Q: What does LDA give for the tetragonal (P42/nmc) phase of ZrO$_{2}$ doped with Fe on 18.8% of cation sites, with 4.69% of the O sites vacant for charge compensation (stress-free, one quasi-random Zr26Fe6O61 cell) (remark: not checked against measurements)?
A: The theoretical bandgap energy (counting any defect levels) is 0.34 eV.

Q: What does HSE06 on r²SCAN+rVV10 geometries give for antipolar orthorhombic HfO$_{2}$ (Pbca) with 6.25 cat.% Y, 6.25 cat.% Sc and charge-compensating oxygen vacancies (3.12% of O sites) (stress-free, one quasi-random Hf28Y2Sc2O62 cell) (remark: not checked against measurements)?
A: The theoretical bandgap energy (counting any defect levels) is 5.60 eV.

Q: What does r²SCAN+rVV10 give for a 4-layer stack of WS2 in AbA BcB CaC AbA stacking (sites lettered from the bottom, anions in capitals) (remark: not checked against measurements)?
A: The theoretical bandgap energy is 1.27 eV.

Q: What does HSE06 on r²SCAN+rVV10 geometries give for wurtzite GaN doped with 8.33% B on the cation sites ((0001) film at -2% biaxial strain, one quasi-random Ga44B4N48 cell, uniform polarization reversal through the layered hexagonal structure)?
A: The theoretical bandgap energy (at the transition state) is 3.34 eV.

Q: What does HSE06 on r²SCAN+rVV10 geometries give for wurtzite AlN with Sc on 33.3% of the cation sites, with the dopants filling adjacent basal planes in turn (stress-free, Al32Sc16N48 cell) (remark: this method missed its lab check)?
A: The theoretical bandgap energy (counting any defect levels) is 4.39 eV.

Q: What does HSE06 on r²SCAN+rVV10 geometries give for a parallel bilayer of H-WTe2 on H-MoTe2 in AbA CaC stacking (sites lettered from the bottom, anions in capitals, strained to a common lattice) (remark: not checked against measurements)?
A: The theoretical bandgap energy is 1.38 eV.

Task: estimate the G0W0@r²SCAN on r²SCAN+rVV10 geometries result for w-GaN ((0001) film at -3% biaxial strain) (remark: the same calculation in HSE06 missed its lab check).
Answer: theoretical bandgap energy 3.74 eV

Task: estimate the HSE06 on r²SCAN+rVV10 geometries result for In-doped wurtzite AlN (8.33% of cations replaced), dopants in full columns along [0001] (stress-free, Al44In4N48 cell, lowest unconstrained path found for polarization reversal in 48 formula units).
Answer: theoretical bandgap energy (at the transition state) 4.45 eV

Q: What does HSE06 on r²SCAN+rVV10 geometries give for O-deficient orthorhombic Pca2_1 Hf$_{0.75}$Zr$_{0.25}$O$_{2}$ with uncompensated vacancies on 3.12% of the O sites (stress-free, one quasi-random Hf24Zr8O62 cell, uniform polarization reversal with oxygen crossing the cation planes, through Pbcm)?
A: The theoretical bandgap energy (at the transition state) is 2.77 eV.

Task: estimate the r²SCAN+rVV10 result for t-phase ZrO$_{2}$ (space group P42/nmc) with 6.25 cation% Ge (clamped to the polar phase's (111) plane at -3% biaxial strain, in its own lowest orientation, one quasi-random Zr30Ge2O64 cell) (remark: not checked against measurements; the tetragonal cell is distorted, and is tetragonal only on average).
Answer: theoretical bandgap energy (counting any defect levels) 4.65 eV

Task: estimate the LDA result for wurtzite AlN doped with 16.7% Gd on the cation sites (stress-free, one quasi-random Al40Gd8N48 cell) (remark: the same calculation in HSE06 missed its lab check; 4f levels left out).
Answer: theoretical bandgap energy (counting any defect levels) 3.23 eV

Task: estimate the HSE06 on r²SCAN+rVV10 geometries result for orthorhombic CeSrO$_{3}$ in Pnma, No. 62.
Answer: theoretical bandgap energy 4.21 eV